Computed values

Ga<sub>2</sub>EuBr<sub>8</sub> (#12) was studied in r2SCAN+rVV10, where its energy separation between the spin-up and spin-down valence band maxima equals 3.03 eV and its energy separation between the spin-up and spin-down conduction band minima equals 0.10 eV.
Sc<sub>4</sub>Cu<sub>3</sub>Ba<sub>3</sub>O<sub>12</sub> (#140) was studied in r2SCAN+U, where its energy separation between the spin-up and spin-down valence band maxima equals 0.69 eV and its energy separation between the spin-up and spin-down conduction band minima equals 1.53 eV.
NiBaF<sub>5</sub> (#19) was studied in r2SCAN+U, where its energy separation between the spin-up and spin-down valence band maxima equals 0.90 eV and its energy separation between the spin-up and spin-down conduction band minima equals 1.52 eV.
Within r2SCAN+U+rVV10, Mn<sub>3</sub>Se<sub>4</sub>O<sub>12</sub> (#2) is found to have an energy separation between the spin-up and spin-down valence band maxima of 1.18 eV and an energy separation between the spin-up and spin-down conduction band minima of 1.81 eV.
RuCuCa<sub>2</sub>O<sub>6</sub> (#14) was studied in r2SCAN+U, where its energy separation between the spin-up and spin-down valence band maxima equals 0.73 eV and its energy separation between the spin-up and spin-down conduction band minima equals 0.72 eV.
Within r2SCAN+rVV10, UKI<sub>2</sub>Br<sub>8</sub> (#2) is found to have an energy separation between the spin-up and spin-down valence band maxima of 0.01 eV and an energy separation between the spin-up and spin-down conduction band minima of 0.35 eV.
CuSe<sub>3</sub>O<sub>9</sub> (#9) was studied in r2SCAN+U, where its energy separation between the spin-up and spin-down valence band maxima equals 0.02 eV and its energy separation between the spin-up and spin-down conduction band minima equals 0.95 eV.
PuAg<sub>2</sub>NaCl<sub>6</sub> (#148) was studied in r2SCAN+U, where its energy separation between the spin-up and spin-down valence band maxima equals 0.66 eV and its energy separation between the spin-up and spin-down conduction band minima equals 1.31 eV.